formula, symmetry, theory, density ρ [g/cm3], E_compound − E_competing phases [meV atom⁻¹], cohesive energy of the solid [eV/atom], total density of states (TDOS) at EF [per eV per atom]
BaNbN2, "P4/nmm, tetragonal", DFT (r2SCAN), 6.25, 126, 5.66, 0.51